Calculated properties

* Mg4PdAu3Al2 [C2]: DFT-PBEsol (remark: doubtful) Mg2Pd2Al–Mg2Au2Al mixing energy (Immm endmembers as reference) -10.23 meV atom⁻¹